Simulation summary

| Compound | Space group | Functional | Result |
|---|---|---|---|
| Na₂PuGeS₄ | P2/m, No. 10 | r²SCAN | hole eff. mass (3° from a) 0.58 m₀; hole eff. mass (b direction) 1.5 m₀; hole eff. mass (3° from ab-plane normal) 5.6 m₀ |
| YbGa₆ | P4/nbm, No. 125 | r²SCAN | per-atom electron population of the occupied Yb(5d) states 1.8; centroid of the occupied Yb 5d PDOS (EF = 0) -3.85 eV; per-atom electron population of the occupied Yb(4f) states 13.8; centroid of the occupied Yb 4f PDOS (EF = 0) -0.37 eV; per-atom electron population of the occupied Ga(4s) states 1.0; centroid of the occupied Ga 4s PDOS (EF = 0) -6.69 eV |
| Sc6N5 | C2/m | r²SCAN | C_abs/V of a small sphere in water (400–700 nm) 12 μm²/μm³; C_abs/V of a small sphere in water (700–1350 nm) 13 μm²/μm³ |
| C₁₇H₁₆ClNO₂ | P-1, No. 2 | r²SCAN+rVV10 shifted to the HSE06 gap | photon energy hν at the 1 per micron onset of direct absorption 3.67 eV; computed offset of the absorption onset above the band gap 0.04 eV; photon energy hν at the 10 per micron onset of direct absorption 3.92 eV; direct absorption coefficient at 589 nm 0.00 per μm; maximum theoretical PV efficiency for a 0.5-micrometer-thick absorber (direct absorption only) 0.6 % |
| ZrNiZn₂ | Pmmn, No. 59 | r²SCAN | reflectivity for light of wavelength 450 nm 46 %; reflectivity for light of wavelength 550 nm 53 %; reflectivity for light of wavelength 633 nm 53 %; reflectivity for light of wavelength 650 nm 54 % |
| C18H15Cl2NO3 | P-1 | r²SCAN+rVV10 | electron band mass 3.10 m₀ |
| RbKTeO₃ | P-3, No. 147 | r²SCAN | per-atom electron population of the occupied Te(5p) states 2.1; mean energy of the filled tellurium 5p states measured from the valence band edge -3.48 eV; per-atom electron population of the occupied O(2p) states 5.1; mean energy of the filled oxygen 2p states measured from the valence band edge -1.55 eV |
| Ti₂Ni₂Sn | Cmmm, No. 65 | r²SCAN | enthalpy of formation -0.41 eV/atom |